Compound & Space group & Method & Theoretical density [g cm⁻³] & Energy relative to competing phases [meV/atom] & Cohesive energy [eV atom⁻¹] & Density of states at the Fermi level [per eV per atom] \\
\hline
tetragonal zirconium tantalum nitride (ZrTaN₂) & P4/mmm & r²SCAN+rVV10 & 11.12 & 214 & 7.50 & 0.39 \\